Computed values

ZnAlAsS (Pca2$_{1}$, No. 29) | r2SCAN meta-GGA | net moment: 0.0 μB/atom
CaCdBi2 (I4/mmm) | r2SCAN meta-GGA | net moment: 0.0 μB/atom